DFT results

Ti2NCl(10-10) slab (No. 164), 5.3 Å slab by DFT-PBEsol => electron affinity 3.36 eV
W2MoS4Se2 (Cm), sheet, 1 layer by rVV10 (remark: doubtful) => electron affinity 4.14 eV
ordered In0.5Ga0.5Sb(11-20) slab (No. 156), 6.8 Å slab by PBE+D3 => electron affinity 4.31 eV
c-Si(001) slab, H-terminated 20.4 Å slab by DFT-PBE => electron affinity 3.87 eV
ordered InP0.5As0.5(11-20) slab (No. 160), 10.6 Å slab by hybrid DFT (HSE06) => electron affinity 3.88 eV
LiGaCl4 (C2/m), sheet, 1 layer by PBE+D3(BJ) => electron affinity 4.44 eV
In2NP (R3m), (11-20) surface, 7.6 Å film by DFT (r2SCAN) => electron affinity 4.52 eV
NbSe2Br2, sheet by HSE06@PBE => electron affinity 3.76 eV
cristobalite-type GeO2(001) slab (No. 92), 18.0 Å slab by DFT-PBE => electron affinity 5.86 eV
SnPtSe4 (No. 12), sheet, 1-layer-thick film by DFT (LDA) => electron affinity 4.94 eV
TiSn4S10 (No. 12), sheet, 2-layer-thick film by LAK => electron affinity 5.75 eV
Ge2N2O(010) slab (No. 36), 11.6 Å slab by DFT-PBE => electron affinity 4.83 eV
Ta2O5(010) slab (No. 65), 19.5 Å slab by DFT (r2SCAN) => electron affinity 4.49 eV [measured: Ta2O5 (phase not stated): electron affinity = 3.2 eV]
BiSbSeTe2, sheet by DFT (LDA) => electron affinity 4.57 eV
LaTaO4 (P2/c), (010) surface, 5.7 Å film by DFT-PBEsol => electron affinity 2.56 eV
zincblende SiC(110) slab, H-terminated 12.3 Å slab by DFT-PBE => electron affinity 3.27 eV
WSSe (No. 164), sheet, 4-layer-thick film by vdW-DF-cx => electron affinity 4.48 eV
GeSb2Se2Te2 (No. 160), sheet, 2-layer-thick film by HSEsol (remark: doubtful: the step to a band edge, which was taken from another method's bands, may not hold here) => electron affinity 4.82 eV
In4GaP5 (R3m), (11-20) surface, 4.1 Å film by DFT (r2SCAN) => electron affinity 3.55 eV
Ge4H, sheet, F-terminated in place of the outermost H by MS2 => electron affinity 6.78 eV
CdBeSeTe(11-20) slab (No. 156), 6.2 Å slab by DFT-PBE => electron affinity 3.74 eV
ordered AlTe0.5Se0.5, arsenic at the tellurium position (AsTe) (site 3 of 3) in a sheet, 16.7% As doping by DFT-PBEsol => electron affinity 5.17 eV
ordered Sc0.5Ga0.5N(10-10) slab (No. 166), 5.4 Å slab by DFT-PBEsol (remark: doubtful: the cells may differ in a second way, such as a distortion that only some of them made, so their differences needn't come from the stated change) => electron affinity 2.80 eV
ferroelectric orthorhombic HfO2(100) slab, 7.8 Å slab by DFT-PBEsol => electron affinity 3.10 eV [measured: HfO2 (phase not stated): electron affinity = 2.7 eV]